{"formula": "B₂TaNbO₈", "sg": "I-4m2, No. 119", "xc": "DFT (PBE)", "hole mass (harmonic mean over directions) [m_e]": 1.883, "shear modulus (Hill average) [GPa]": 151.3, "Young's modulus (Hill average) [GPa]": 380.7, "highest zone-centre vibration of the computed cell [cm⁻¹]": 956.1, "energy of mixing from BNbO4 and BTaO4 in the I41/amd structure [meV/atom]": 0.039, "Poisson's ratio (Hill average)": 0.258}
{"formula": "AuInTe₂", "sg": "P3m1, No. 156", "case": "(11-20) surface, slab thickness = 6.8 Å", "xc": "PET-MAD-S 1.6 (machine-learned potential)", "surface energy [J/m2]": 0.21}
{"formula": "A15 trivanadium silicide", "sg": "Pm-3n, No. 223", "case": "neutral vacancy on the vanadium sublattice, simulation box of 32 atoms", "xc": "DFT (PBEsol)", "remark": "doubtful", "density of states within about 0.4 eV of the Fermi level [states/eV per atom]": 1.069}
{"formula": "ScInF6", "sg": "R-3", "case": "(10-10) surface, 4.9 Å film", "xc": "DFT (PBEsol)", "remark": "doubtful: the cells may differ in a second way, such as a distortion that only some of them made, so their differences needn't come from the stated change", "ionization energy [eV]": 9.57}
{"formula": "In₂Al₃As₄Sb", "sg": "Cm, No. 8", "case": "neutral vacancy on the aluminum sublattice (site 1 of 3), simulation box of 30 atoms", "xc": "DFT (PBE)", "mean outward shift of the defect site's first shell of neighbours [Å]": -0.112, "largest shift of a host atom [Å]": 0.589}
{"formula": "Sc2CO", "sg": "R-3m", "case": "neutral O vacancy, 28-atom cell, from the pure elements", "xc": "SevenNet-0 (machine-learned potential)", "defect formation energy [eV]": 6.12}
{"formula": "L10 NiZn", "sg": "P4/mmm", "case": "neutral Ni vacancy, 32-atom cell, Ni-rich", "xc": "DFT (PBE)", "defect formation energy [eV]": 0.96}
{"formula": "PbSnSSe", "sg": "R3m, No. 160", "case": "(11-20) surface, slab thickness = 8.4 Å", "xc": "DFT-LDA", "remark": "doubtful: it includes the strain energy of another functional's geometry", "surface energy [J/m2]": 0.49}
{"formula": "InGaSe2", "sg": "P63mc", "case": "sheet, 1 layer", "xc": "HSEsol", "computed smallest direct gap [eV]": 2.502}
{"formula": "PtPBr", "sg": "P3m1", "case": "sheet, 3 layers", "xc": "PET-OMat-S (machine-learned potential)", "remark": "doubtful: it includes the strain energy of another functional's geometry", "cleavage energy [J/m2]": -0.11}
{"formula": "Pt₃S₂Se₄", "sg": "C2/m, No. 12", "case": "neutral vacancy on the sulfur sublattice, simulation box of 27 atoms", "xc": "GFN1-xTB (tight binding)", "density of states within about 0.4 eV of the Fermi level [states/eV per atom]": 0.387}
{"formula": "LiMgH₃", "sg": "R3c, No. 161", "case": "(11-20) surface, slab thickness = 5.0 Å", "xc": "HSE06 hybrid DFT", "computed band gap [eV]": 3.96}
{"formula": "D019 YAl3", "sg": "P63/mmc", "xc": "DFT (PBE)", "volume [Å³/atom]": 19.7}
{"formula": "MoAg", "sg": "P21/m", "case": "(010) surface, 12.3 Å film", "xc": "DFT (PBEsol)", "work function [eV]": 4.60}
{"formula": "ordered W₀.₇₅Mo₀.₂₅O₃", "sg": "P4, No. 75", "case": "nitrogen on the oxygen site (site 4 of 6), 8.33% N doping", "xc": "HSE06 hybrid DFT", "computed widest gap near the Fermi level [eV]": 0.429, "computed gap between filled and empty levels [eV]": 0.000, "net spin moment of the cell [μB]": 1, "largest spin moment on one atom [μB]": 0.542}
{"formula": "ordered Ge₀.₅Si₀.₅O₂", "sg": "Cmmm, No. 65", "case": "nitrogen on the oxygen site (next to 2 Ge and 1 Si), 1/16 substitution", "xc": "DFT (PBEsol)", "substitution energy [eV]": 4.41}
{"formula": "ordered Sn₀.₅Si₀.₅O₂", "sg": "P2₁, No. 4", "case": "neutral vacancy on the oxygen sublattice (site 2 of 4), simulation box of 24 atoms", "xc": "r2SCAN meta-GGA", "remark": "doubtful: the result may have an error that comes from the set-up or the analysis", "mean outward shift of the defect site's first shell of neighbours [Å]": -0.178}
{"formula": "LaYO3", "sg": "P3m1", "xc": "HSE06@PBE", "computed band gap [eV]": 5.92}
{"formula": "ordered MoS₁.₅Te₀.₅", "case": "atomically thin sheet", "xc": "RPBE", "ionization energy [eV]": 5.25}
{"formula": "W₂Mo₂S₅Se₃", "case": "iodine on the selenium site (site 2 of 3) in a sheet, 16.7% I doping", "xc": "DFT (PBEsol)", "remark": "doubtful", "ionization energy [eV]": 3.91}
{"formula": "Cs2Y2Hg2SeS5", "sg": "Amm2", "xc": "WC", "remark": "doubtful: it includes the strain energy of another functional's geometry", "energy of mixing from CsYHgSe3 and CsYHgS3 in the Cmcm structure [meV/atom]": 4.111}
{"formula": "Ga₂SiTe", "sg": "P3m1, No. 156", "case": "(11-20) surface, slab thickness = 6.2 Å", "xc": "PET-MAD-S 1.6 (machine-learned potential)", "surface energy [J/m2]": 0.64}
{"formula": "RhCo", "sg": "R-3m, No. 166", "case": "(11-20) surface, slab thickness = 6.5 Å", "xc": "DFT (PBEsol)", "density of states within about 0.2 eV of the Fermi level [states/eV per atom]": 1.493, "spin polarisation near the Fermi level [%]": -20.62, "largest spin moment on one atom [μB]": 1.942}
{"formula": "PtGa", "sg": "P2₁3, No. 198", "xc": "r2SCAN meta-GGA", "volume [Å³/atom]": 14.9}
{"formula": "rock salt barium sulfide", "case": "(110) surface, slab thickness = 20.2 Å", "observed": "BaS (cubic, Fm-3m): electron affinity = 0.84 eV (800 K)", "xc": "DFT (PBE)", "electron affinity [eV]": 1.81}
{"formula": "Al₂GaB₃N₃P₃", "sg": "P31m, No. 157", "case": "neutral vacancy on the phosphorus sublattice, 36-atom supercell, referenced to the pure elements", "xc": "PBE+D3(BJ)", "defect formation energy [eV]": 6.15}
{"formula": "AlB2-type NbB2", "sg": "P6/mmm", "case": "Ti substituting for Nb, 1 in 8", "xc": "vdW-DF-C09", "remark": "doubtful: it includes the strain energy of another functional's geometry", "substitution energy [eV]": -1.11}
{"formula": "HfTiCo₂Sb₂", "sg": "R3m, No. 160", "case": "(11-20) surface, slab thickness = 6.3 Å", "xc": "HSE06 hybrid DFT", "ionization energy [eV]": 4.30}
{"formula": "WGeSi", "sg": "C2/m, No. 12", "case": "(100) surface, slab thickness = 12.4 Å", "xc": "DFT (PBEsol)", "work function [eV]": 4.54}
{"formula": "HfZrSi₂O₈", "sg": "I-4m2, No. 119", "case": "boron on the silicon site (site 2 of 2), 16.7% B doping", "xc": "LAK", "computed widest gap near the Fermi level [eV]": 4.710, "computed gap between filled and empty levels [eV]": 0.348}
{"formula": "Zr₂Sn₂S₇Se", "sg": "P3m1, No. 156", "xc": "PBE+D3(BJ)", "energy of formation [eV/atom]": -1.08}
{"formula": "BiVO₄ (bismuth vanadate)", "sg": "P4/nbm, No. 125", "case": "(100) surface, slab thickness = 5.6 Å", "xc": "DFT (PBE)", "remark": "doubtful: it includes the strain energy of another functional's geometry", "surface energy [J/m2]": 0.06}